Simulation summary

WMo3 in Fm-3m, at 5 GPa
functional: DFT-PBEsol
modulus of rigidity (Hill average): 142.4 GPa
Young's modulus (Voigt–Reuss–Hill average): 370.8 GPa
elastic stiffness constant C11: 541.3 GPa
elastic stiffness constant C12: 197.4 GPa
elastic stiffness constant C44: 125.5 GPa
Poisson's ratio (Voigt–Reuss–Hill average): 0.302

RbRhS2 in R-3m
functional: DFT-PBEsol
modulus of rigidity (Hill average): 39.24 GPa
Young's modulus (Voigt–Reuss–Hill average): 99.69 GPa
elastic stiffness constant C11: 154.2 GPa
elastic stiffness constant C12: 47.34 GPa
elastic stiffness constant C13: 43.57 GPa

PbCoMgLi in #216
functional: MACE-MPA-0 (machine-learned potential)
modulus of rigidity (Hill average): 33.31 GPa
Young's modulus (Voigt–Reuss–Hill average): 83.71 GPa
elastic stiffness constant C11: 85.05 GPa
elastic stiffness constant C12: 43.48 GPa
elastic stiffness constant C44: 45.70 GPa
Poisson's ratio (Voigt–Reuss–Hill average): 0.257

ordered In0.625Al0.375As0.625Sb0.375 in #160
functional: PET-OMAD-S (machine-learned potential)
modulus of rigidity (Hill average): 23.28 GPa
Young's modulus (Voigt–Reuss–Hill average): 60.65 GPa
elastic stiffness constant C11: 83.37 GPa
elastic stiffness constant C12: 34.27 GPa
elastic stiffness constant C13: 31.76 GPa
elastic stiffness constant C33: 99.49 GPa

Li4MnPd5 in P4/mmm
functional: SevenNet-l3i5 (machine-learned potential)
remark: not the ground state
modulus of rigidity (Hill average): 30.23 GPa
Young's modulus (Voigt–Reuss–Hill average): 81.15 GPa
elastic stiffness constant C11: 104.0 GPa
elastic stiffness constant C12: 78.81 GPa
elastic stiffness constant C13: 78.09 GPa
elastic stiffness constant C33: 95.13 GPa

antiperovskite Ca3SnO in Pm-3m
functional: DFT-PBEsol
modulus of rigidity (Hill average): 49.78 GPa
Young's modulus (Voigt–Reuss–Hill average): 117.0 GPa
elastic stiffness constant C11: 118.5 GPa
elastic stiffness constant C12: 30.68 GPa
elastic stiffness constant C44: 54.12 GPa
Poisson's ratio (Voigt–Reuss–Hill average): 0.175

In6As5Sb in #156
functional: MACE-MPA-0+D3(BJ) (machine-learned potential)
modulus of rigidity (Hill average): 18.50 GPa
Young's modulus (Voigt–Reuss–Hill average): 49.80 GPa
elastic stiffness constant C11: 85.70 GPa
elastic stiffness constant C12: 40.82 GPa
elastic stiffness constant C13: 35.31 GPa
elastic stiffness constant C33: 91.72 GPa

HfMo3C2N2 in C2/m
functional: PET-OMat-S (machine-learned potential)
modulus of rigidity (Hill average): 159.0 GPa
Young's modulus (Voigt–Reuss–Hill average): 401.3 GPa
Poisson's ratio (Voigt–Reuss–Hill average): 0.262
longitudinal wave velocity of the polycrystalline aggregate: 7.069 km s⁻¹
speed of sound (shear waves, polycrystal): 4.014 km s⁻¹
elastic Debye temperature θD: 599.2 K

Ba2Cu2STeF2 in P4mm
functional: PET-MAD-S 1.6 (machine-learned potential)
modulus of rigidity (Hill average): 24.10 GPa
Young's modulus (Voigt–Reuss–Hill average): 63.37 GPa
elastic stiffness constant C11: 103.8 GPa
elastic stiffness constant C12: 28.20 GPa
elastic stiffness constant C13: 43.32 GPa
elastic stiffness constant C33: 76.40 GPa

ordered In0.6Al0.4P0.6Sb0.4 in #44
functional: PET-OMat-S (machine-learned potential)
modulus of rigidity (Hill average): 27.74 GPa
Young's modulus (Voigt–Reuss–Hill average): 71.07 GPa
Poisson's ratio (Voigt–Reuss–Hill average): 0.281
HV (empirical estimate): 4.189 GPa
longitudinal wave velocity of the polycrystalline aggregate: 4.542 km s⁻¹
speed of sound (shear waves, polycrystal): 2.507 km s⁻¹

AlGaAgNaO4 in #5
functional: SevenNet-l3i5 (machine-learned potential)
modulus of rigidity (Hill average): 30.79 GPa
Young's modulus (Voigt–Reuss–Hill average): 82.97 GPa
highest Γ-point phonon frequency of the simulation cell: 785.7 cm-1
total energy with respect to the I-4 configuration with 100% unlike-atom pairs: -1.073 meV atom⁻¹
Poisson's ratio (Voigt–Reuss–Hill average): 0.347
longitudinal wave velocity of the polycrystalline aggregate: 5.394 km s⁻¹

IrCr9 in #12
functional: PET-OMat-S (machine-learned potential)
modulus of rigidity (Hill average): 105.2 GPa
Young's modulus (Voigt–Reuss–Hill average): 270.3 GPa
Poisson's ratio (Voigt–Reuss–Hill average): 0.285
longitudinal wave velocity of the polycrystalline aggregate: 6.171 km s⁻¹
speed of sound (shear waves, polycrystal): 3.384 km s⁻¹
elastic Debye temperature θD: 491.5 K